[r2SCAN] calcium fluoride (space group Fm-3m), Ar interstitial migration, path: the lowest for long-range travel, charge 0 (remark: not checked against measurements): lowest eigenvalue of the saddle-point elastic dipole tensor relative to the orientation-averaged ground state (positive for lattice expansion) = -3.4 eV, intermediate principal component of the activation elastic dipole, saddle point minus orientation-averaged ground state (positive if it expands the crystal) = 1.8 eV, maximum eigenvalue of the elastic dipole difference P_saddle − ⟨Pgs⟩, with ⟨ ⟩ the average over orientations (positive = expansive) = 7.1 eV
[HSE06] disilicon dinitride oxide (space group Cmc2_1), Cr interstitial migration, path: the lowest for long-range travel along one line, charge +2 (remark: a rival form or path lies close; the supercell may bias an open shell's anisotropy; not checked against measurements): lowest eigenvalue of the saddle-point elastic dipole tensor relative to the orientation-averaged ground state (positive for lattice expansion) = -2.7 eV, intermediate principal component of the activation elastic dipole, saddle point minus orientation-averaged ground state (positive if it expands the crystal) = 1.1 eV, maximum eigenvalue of the elastic dipole difference P_saddle − ⟨Pgs⟩, with ⟨ ⟩ the average over orientations (positive = expansive) = 1.1 eV